Computed values

Q: What does SevenNet-0 (machine-learned potential) give for MnPt2Al4 (R-3m)?
A: The volume is 15.3 Å³ per atom.